Task: estimate the HSE06@PBE result for the (111) surface of cubic K2PtBr6 (space group Fm-3m) (5.8 Å film).
Answer: ionization potential (IP) 7.08 eV

Task: estimate the DFT-PBE result for the CsCl-type cesium bromide(110) surface (film 15.0 angstroms in thickness).
Answer: ionization potential (IP) 5.19 eV
Measurements on CsBr (Pm-3m) find an ionisation energy of 7.29 eV (photoelectric threshold).

Task: estimate the HSE06@PBE result for a 2D slab of LiOH (lithium hydroxide) (space group P4/nmm) (layer number N = 1).
Answer: ionization potential (IP) 6.56 eV

Q: What does DFT (LDA) give for a slab model of the (110) surface of CsI (cesium iodide) (ca. 10 Å thick)?
A: The ionization potential (IP) is 4.81 eV.

Q: What does DFT-r2SCAN give for the α-quartz silicon dioxide(0001) surface (film 9.1 angstroms in thickness)?
A: The ionization potential (IP) is 8.70 eV.
Measurements on SiO2 (amorphous) find an ionisation energy of 9.4 eV.

Q: What does PBEsol+D3 give for the LiNbO3-type zinc metagermanate(11-20) surface (film 10.1 angstroms in thickness)?
A: The ionization potential (IP) is 6.96 eV.

Task: estimate the DFT-PBEsol result for a neutral Se vacancy (next to 3 Bi and 3 In) in a sheet of BiInSe3 (35-atom cell) (remark: doubtful).
Answer: ionization potential (IP) 5.20 eV

Task: estimate the PBE+D2 result for the (110) surface of CdZnTe2 (space group I-42d) (8.9 Å film).
Answer: ionization potential (IP) 5.20 eV

Q: What does DFT-HSE06 give for the wurtzite magnesia(10-10) surface (space group P63mc) (film 11.4 angstroms in thickness)?
A: The ionization potential (IP) is 6.55 eV.
In the lab, MgO (Fm-3m) shows an ionisation energy of 6.7 eV (MIES).

Task: estimate the DFT-PBE result for the (100) surface of BaSrTiO4 (space group I4mm) (5.9 Å film).
Answer: ionization potential (IP) 3.54 eV

Q: What does PBE+D3 give for the zinc-blende aluminum nitride(110) surface (film 9.3 angstroms in thickness)?
A: The ionization potential (IP) is 5.61 eV.
In the lab, AlN (P63mc) shows an ionisation energy of 9.5 eV (air-exposed epitaxial film, unchanged after sputter and anneal, synchrotron ARUPS).

Task: estimate the vdW-DF2 result for the Sc3C2F(11-20) surface (space group P-3m1) (film 6.6 angstroms in thickness).
Answer: ionization potential (IP) 3.01 eV